First-principles data

HSE06 hybrid DFT predicts that a Te substitutional on As adjacent to a Ga-on-As antisite in zinc blende AsGa (charge 0, spin 1/2, about Cs symmetry, nucleus: Ga with 3 As at 2.45 to 2.47 Å and 1 Ga at 2.56 Å, 2.56 Å from the atom with the most spin) (remark: the isotropic part lacks core polarization) has a ⁶⁹Ga A-tensor eigenvalue of least magnitude of 399 MHz, a ⁶⁹Ga principal hyperfine coupling constant (second largest in magnitude) of 401 MHz and a ⁶⁹Ga principal hyperfine coupling constant (largest in magnitude) of 611 MHz.
HSE06 hybrid DFT predicts that an Au substitutional on Ga in beta-Ga2O3 (charge +1, spin 1/2, on the Ga site with 6 O at a mean 2.00 Å, about C1 symmetry, nucleus: Ga with 6 O at 1.91 to 2.19 Å, 3.17 Å from the atom with the most spin) (remark: the isotropic part lacks core polarization) has a ⁶⁹Ga A-tensor eigenvalue of least magnitude of -21.2 MHz, a ⁶⁹Ga principal hyperfine coupling constant (second largest in magnitude) of -22.0 MHz and a ⁶⁹Ga principal hyperfine coupling constant (largest in magnitude) of -22.0 MHz.
HSE06 hybrid DFT gives a missing N atom adjacent to a Cd substitutional on Ga in wurtzite GaN (P63mc) (charge +1, spin 1/2, about Cs symmetry, nucleus: Ga with 4 N at 1.89 to 1.96 Å, 3.18 Å from the atom with the most spin) (remark: this charge is never the stable one; rough, as it's sensitive to the k-mesh; the isotropic part lacks core polarization) a ⁶⁹Ga A-tensor eigenvalue of least magnitude of 19.1 MHz, a ⁶⁹Ga principal hyperfine coupling constant (second largest in magnitude) of 19.1 MHz and a ⁶⁹Ga principal hyperfine coupling constant (largest in magnitude) of 21.5 MHz.
HSE06 hybrid DFT gives Mn in an interstitial position adjacent to a substitutional Ga impurity in diamond cubic Si (Fd-3m) (charge 0, spin 2, about Cs symmetry, nucleus: Ga with 4 Si at 2.34 to 2.47 Å and 1 Mn at 2.49 Å, part of the defect, 2.49 Å from the atom with the most spin) (remark: the isotropic part lacks core polarization) a ⁶⁹Ga A-tensor eigenvalue of least magnitude of -17.3 MHz, a ⁶⁹Ga principal hyperfine coupling constant (second largest in magnitude) of -17.6 MHz and a ⁶⁹Ga principal hyperfine coupling constant (largest in magnitude) of -26.4 MHz.
HSE06 hybrid DFT predicts that a Ta substitutional on Hf adjacent to a Ga substitutional on Hf in ordered Hf0.5Zr0.5O2 (Pc) (polar orthorhombic phase, Hf and Zr in alternate (001) planes, charge -1, spin 1/2, about C1 symmetry, nucleus: Ga with 6 O at 1.94 to 2.24 Å, part of the defect, 3.69 Å from the atom with the most spin) (remark: the isotropic part lacks core polarization) has a ⁶⁹Ga A-tensor eigenvalue of least magnitude of 3.05 MHz, a ⁶⁹Ga principal hyperfine coupling constant (second largest in magnitude) of 3.19 MHz and a ⁶⁹Ga principal hyperfine coupling constant (largest in magnitude) of 4.19 MHz.
HSE06 hybrid DFT predicts that a Ga-on-P antisite in zinc blende GaP (F-43m) (charge +1, spin 3/2, about Td symmetry, nucleus: Ga with 4 P at 2.35 to 2.37 Å, 5.97 Å from the atom with the most spin, mean of 12 alike) (remark: the ground state is unsure; the isotropic part lacks core polarization) has a ⁶⁹Ga A-tensor eigenvalue of least magnitude of 9.27 MHz, a ⁶⁹Ga principal hyperfine coupling constant (second largest in magnitude) of 9.50 MHz and a ⁶⁹Ga principal hyperfine coupling constant (largest in magnitude) of 15.4 MHz.
HSE06 hybrid DFT gives a Mg substitutional on Al adjacent to a Ga substitutional on Al in alpha-Al2O3 (charge +1, spin 1, about C1 symmetry, nucleus: Ga with 6 O at 1.90 to 2.06 Å, part of the defect, 4.86 Å from the atom with the most spin) (remark: the isotropic part lacks core polarization) a ⁶⁹Ga A-tensor eigenvalue of least magnitude of -6.21 MHz, a ⁶⁹Ga principal hyperfine coupling constant (second largest in magnitude) of -7.72 MHz and a ⁶⁹Ga principal hyperfine coupling constant (largest in magnitude) of -7.92 MHz.